Simulation summary

We ran MACE-MPA-0 (machine-learned potential) on trigonal KLiMnCl6 [#149] and found that its second-order elastic constant C44 is 4.45 GPa, its Poisson's ratio (Voigt–Reuss–Hill average) is 0.299, its aggregate compressional wave velocity V_P is 2.986 km/s, its shear sound speed (polycrystalline) is 1.599 km/s and its Debye temperature from elastic wave velocities is 174.7 K.

When cubic CsHg [#221] is calculated with GGA-PBEsol, the computed band gap E_g is 0.00 eV.

When monoclinic InB3P3As [#8] ((001) plane strained biaxially by +1%, remaining dimensions unchanged) is calculated with GGA-PBEsol, the DOS near E_F (about ±0.2 eV) is 0.054 states/eV per atom, the E_strained − E_unstrained is 2.362 meV atom⁻¹ and the half-trace of the in-plane stress tensor (compression negative) is 2.586 GPa.

We ran rigid-ion Morse (force field) on Ba2TiGeO6 [P4/mmm] and found that its mean atomic volume is 12.4 Å3/atom.

In experiments on Bi (phase not stated), the band gap is 0.8 eV (monolayer, planar honeycomb bonded to SiC(0001), topologically nontrivial gap). When Bi-IV ((010) plane strained biaxially by -1.5%) is calculated with HSEsol+SOC, the computed band gap E_g is 0.00 eV.

We ran HSE on monoclinic Sc8Pt4Cu2ZnCd [#10] ((001) plane strained biaxially by -0.8%) and found that its mean atomic volume is 18.0 Å3/atom.

When tetragonal MnRu4Si3 [#139] (at the lattice parameters of MnRu4Ge3) is calculated with MACE-MPA-0 (machine-learned potential), the bulk modulus B is 181 GPa.

We ran GLLB-SC on tetragonal SrMgPF [#129] (remark: doubtful) and found that its hole conductivity effective mass (directional harmonic mean) is 0.742 m₀.

When Fe3Pd3Co2 [Pmmm] is calculated with PBEsol+DMFT, the maximum PM-phase persistent d-shell moment is 2.719 Bohr magnetons and the maximum equal-time d-shell moment is 2.877 Bohr magnetons.

When hexagonal LuV2 [#191] is calculated with GGA-PBEsol, the Debye temperature from elastic wave velocities is 263.1 K.

When alpha-NbO2 ((001) plane strained biaxially by +1%, remaining dimensions unchanged) is calculated with MACE-MPA-0 (machine-learned potential) (remark: without LO-TO splitting), the highest optical phonon frequency at Γ is 600 cm⁻¹.

When rhombohedral SbInPAs [#160] (at 2 gigapascals) is calculated with r²SCAN+rVV10, the relative change in volume ΔV/V_0 is -6.070 %.